DFT results

According to r²SCAN, orthorhombic NpNiRu (Imma) has a gain of a non-collinear order over the lowest collinear one of 0.0 meV per magnetic atom, a gain of a non-collinear order with the crystal held of 0.0 meV per magnetic atom, a gain of a non-coplanar order over the lowest flat or collinear one of 0.0 meV per magnetic atom, a gain of the lowest order found, collinear or not, over the try's own of 0.0 meV per magnetic atom, a net moment per magnetic atom with spins free to turn of 0.00 μB and a magnetisation with spins free to turn of 0.00 T.

At the r²SCAN+U level, rhombohedral Mn3WO6 (R-3) shows a gain of a non-collinear order over the lowest collinear one of 0.8 meV per magnetic atom, a gain of a non-collinear order with the crystal held of 1.0 meV per magnetic atom, a gain of a non-coplanar order over the lowest flat or collinear one of 0.0 meV per magnetic atom, a gain of the lowest order found, collinear or not, over the try's own of 1.5 meV per magnetic atom, an angle between the nearest spins that lie on no one line of 120 ° and a net moment per magnetic atom with spins free to turn of 0.00 μB.